Computed values

[r2SCAN + T-matrix and Boltzmann transport] 4H-silicon carbide, C-site Cl, 4H, hexagonal carbon site, +3 charge state, defect density 1e20 cm⁻³, electron-phonon scattering neglected (remark: this method missed its lab check on dopants that give free carriers; the defect's scattering is probably a little low): mean phonon-defect scattering rate from the force-constant change alone (2 THz) = 0.13 ns⁻¹, mean phonon-defect scattering rate from the force-constant change alone (3 THz) = 0.71 ns⁻¹, mean phonon-defect scattering rate from the force-constant change alone (4 THz) = 2.5 ns⁻¹, mean phonon-defect scattering rate from the force-constant change alone (6 THz) = 24 ns⁻¹, mean phonon-defect scattering rate from the force-constant change alone (8 THz) = 150 ns⁻¹, mean phonon-defect scattering rate from the force-constant change alone (12 THz) = 92 ns⁻¹
[harmonic transition-state theory on rev-vdW-DF2] breakdown of SiH2OH already adsorbed on ruthenium (10-15) into SiH2* and OH* (remark: this method missed its lab check on barriers; the barrier may be far too high, as the path may not begin at the reactant's lowest pose): log10 of the backward rate constant in s⁻¹ (300 °C, per site at unit coverages) = 3.0
[rev-vdW-DF2] CNH/Pt(111): shortest bond from adsorbate C to surface Pt = 2.04 Å, C-N bond length within the adsorbate = 1.24 Å, N-H bond length within the adsorbate = 1.02 Å
[HSE06 on r2SCAN geometries] amorphous In-Ga-Zn-O (In:Ga:Zn = 4:1:1), In atom (bonded to 5 O and 1 H; to 6 O without the defect; 2.14 Å from the defect) at an O vacancy holding two H (charge +2; as one H on metal and a hydroxyl; the missing O was bonded to 3 In and 1 Ga; nearest metals In at 2.2 Å, In at 2.2 Å, In at 2.3 Å, Ga at 2.4 Å and In at 3.1 Å) (remark: such values missed their lab check, which had only other elements; a learned potential made the glass): quadrupole coupling C_Q of ¹¹⁵In = 213 MHz
[harmonic transition-state theory on rev-vdW-DF2] dissociation of adsorbed CH3NH2 into CH3NH* and H* on Si-terminated NbSi2(10-12) (remark: this method missed its lab check on barriers; the surface itself rearranges): log10 of the forward rate constant in s⁻¹ (200 °C) = 4.9, log10 of the forward rate constant in s⁻¹ (300 °C) = 6.4, log10 of the forward rate constant in s⁻¹ (400 °C) = 7.5
[ωB97M-V//ωB97X-D3(BJ)] the gas-phase ligand exchange Cu(acac)2 + SiH3N(CH3)2 → Cu(N(CH3)2)(acac) + SiH3OC(CH3)(CHC(CH3)(O)), acac: acetylacetonate (remark: not checked against measurements; the saddle lies below the separated products): activation enthalpy at 298 K (from separated reactants, doublet path) = 67.3 kJ/mol
[DFT-r2SCAN] wurtzite AlN with Sr on 8.33% of the cation sites and Sn on 8.33% of the cation sites, stress-free, one quasi-random Al40Sr4Sn4N48 cell: longitudinal sound speed along c at open circuit = 9.21 km/s
[ωB97M-V//PBE0-D3(BJ)] the gas-phase reaction V(NEt2)4 → V(NHEt)(NEt2)3 + C2H4 (remark: not checked against measurements): activation enthalpy at 298 K (one step) = 265.9 kJ/mol, Gibbs energy of activation at 298 K and 1 bar (one step) = 269 kJ/mol, Gibbs energy of activation at 500 K and 1 bar (one step) = 269 kJ/mol, Gibbs energy of activation at 700 K and 1 bar (one step) = 270 kJ/mol
[r2SCAN-D4//ωB97X-D3(BJ)] gas-phase dissociative ionization e⁻ + TiF(NMe2) → Ti(NMe2)⁺ + F + 2 e⁻ (remark: not checked against measurements): thermochemical threshold energy at 0 K = 12.44 eV
[RPBE//rev-vdW-DF2] reaction cyclo[C(CF3)CHC(CF3)OSiO]* → SiOC(CF3)(CHC(CF3)(O))* on Rh(211): activation barrier from the adsorbed reactant = 0.36 eV
[r2SCAN+rVV10] amorphous Ta2O5 film surface with an areal OH density of 4.7/nm², inhibitor layer of trimethoxy(propyl)silane (bound by Si(nPr)(OMe)3 + H* → SiC5H13O2* + CH4O), 1.27 nm² supercell (remark: this method missed its lab check on layers' densities and losses; one patch of a glass that a learned potential made; the slab has a lower form): reaction energy per added molecule (from 0 to 0.8 per nm²) = -1.30 eV, reaction energy per added molecule (from 0.8 to 1.6 per nm²) = -1.02 eV, reaction energy per added molecule (from 1.6 to 2.4 per nm²) = -0.68 eV
[DFT-r2SCAN] amorphous In-Ga-Zn-O (In:Ga:Zn = 10:1:1), O atom (bonded to 3 In and 1 Ga at 1.86 to 2.32 Å), defect-free quenched configuration #1 (remark: such values missed their lab check; a learned potential made the glass): quadrupole coupling C_Q of ¹⁷O = -2.57 MHz, field-gradient asymmetry η = 0.60
[DFT-r2SCAN] amorphous In-Ga-O with In:Ga = 1:1, O atom (bonded to 1 In and 2 Ga; 3.56 Å from the defect) at an O vacancy (charge 0; the missing O was bonded to 4 In; nearest metals In at 1.7 Å, In at 2.1 Å, In at 2.5 Å, In at 2.6 Å and Ga at 3.8 Å) (remark: not checked against measurements; a learned potential made the glass; includes a lasting rearrangement of the glass; with the core hole its sign may differ): initial-state O 1s binding-energy shift (relative to its element's mean in the defect-free film) = -0.23 eV, initial-state O 1s binding-energy shift (relative to the same atom without the defect) = -0.28 eV
[LC-ωPBE-D3(BJ)/SMD//B3LYP-D4] F⁻-induced Si–O bond scission of Si(OH)3-OH in water, associative pathway, 3 additional explicit waters, etchant concentration 1 mol/L (remark: this method missed its lab check; the change with temperature is unreliable): log10 of the Eyring rate per bond in s⁻¹ (80 °C, 1 mol/L of etchant) = -1.2
[DFT-r2SCAN] copper dialuminide in No. 140, interstitial N-N pair, θ phase, 96-site supercell, N–N distance 4.37 Å, no common host neighbours, each N coordinated by 4 Al: change in the relaxation volume on pairing = 0.2 Å³, largest displacement of a host atom = 0.24 Å, shortest N-Al distance = 1.88 Å
[r2SCAN-D4//ωB97X-D3(BJ)] gas-phase dissociative electron attachment e⁻ + InMe(NMe3) → In(NMe3)⁻ + CH3 (remark: not checked against measurements): thermochemical threshold energy at 0 K = 1.87 eV
[r2SCAN with HSE06 band edges] rhombohedral yttrium oxyfluoride in No. 166, Y-site Mg (remark: the carriers may be the host's own; a charge may not be stable; the host's gap may be too narrow; the carriers probably lie mostly on the host's atoms; this method missed its lab check): transition level above valence band (+2/+1) = 0.75 eV, transition level below conduction band (+2/+1) = 5.89 eV
[LAK on r2SCAN geometries] a-InGaZnO4 cooled at a rate of 270 × 10¹² K/s, O atom (bonded to 2 Ga and 2 Zn; 3.95 Å from the defect) at an O vacancy (charge 0; the missing O was bonded to 2 In, 1 Ga and 1 Zn; nearest metals Zn at 1.8 Å, In at 1.9 Å, In at 2.7 Å, Ga at 3.3 Å and Ga at 3.5 Å) (remark: such values missed their lab check; a learned potential made the glass; includes a lasting rearrangement of the glass; the sign means little, as η is near 1): quadrupole coupling C_Q of ¹⁷O = 2.76 MHz
[DFT-HSE06] wurtzite AlN with Ga on 16.7% of the cation sites and Lu on 16.7% of the cation sites, stress-free, one quasi-random Al32Ga8Lu8N48 cell (remark: the same calculation in r2SCAN+rVV10 missed its lab check): electromechanical coupling kt² = 9.5 %
[DFT-r2SCAN] zinc-blende gallium(III) phosphide, native Ga interstitial, global-minimum configuration found for each charge state (remark: not checked against measurements): relaxation volume (charge +1, Fermi level at the valence band top) = 19.2 Å³, relaxation volume (charge +1, Fermi level at the conduction band bottom) = 16.1 Å³, slope of the formation energy with tensile biaxial strain in the (001) plane (charge +1, Fermi level at the valence band top) = -121 meV/%, slope of the formation energy with tensile strain under uniaxial stress along [110] (charge +1, Fermi level at the valence band top) = -59 meV/%
[PBE0-D3(BJ)/SMD//B3LYP-D4] aqueous oxidation of the Si-Si bond of Si(GeH3)(SiH3)(OH)-SiH3 (a cluster model of SiGe) by peracetic acid, microsolvated by 3 additional H2O, c(etchant) = 1 mol/L, oxidation in multiple steps (remark: this method missed its lab check): Gibbs energy barrier at 25 °C (largest rise from the reactants or any minimum reached first) = 82.7 kJ/mol, log10 of the Eyring rate per bond in s⁻¹ (25 °C, 1 mol/L of etchant) = -1.7
[r2SCAN+rVV10] hydroxylated α-Al2O3(0001) surface (15.3 bridging OH nm⁻²), reaction O-AlMe(OiPr)* → O-AlHMe* + Me2C=O (β-hydride elimination; following O-H* + AlMe2(OiPr) → O-AlMe(OiPr)* + CH4; the grafted Al is bonded to one O and one OH of the surface), 1.37 nm² surface cell (remark: not checked against measurements; a lower path may exist): activation barrier = 2.33 eV, reverse barrier (from the adsorbed products) = 0.44 eV, overall barrier (largest rise from any state to a later one, desorption included) = 2.55 eV
[ωB97M-V/C-PCM//B3LYP-D4] aqueous oxidation of the Si-H bond of Si(OSiH3)3-H (a cluster model of silicon's native oxide) by peracetic acid with HF, stepwise oxidation mechanism, with 3 additional explicit waters, etchant as a preformed complex at 1 M (remark: this method missed its lab check; the change with temperature is unreliable): log10 of the Eyring rate per bond in s⁻¹ (80 °C, 1 mol/L of preassociated etchant) = -7.0
[LAK ΔSCF on r2SCAN geometries] amorphous In-Ga-Zn-O (In:Ga:Zn = 2:3:1), metal atom (of those within 4 Å) whose 1s level changes most at an O vacancy (charge +2) (remark: not checked against measurements; a learned potential made the glass; some sites include a lasting rearrangement of the glass): scatter (1σ) of the core-level Ga 2p binding-energy shift (over 6 sites where that is Ga) = 0.36 eV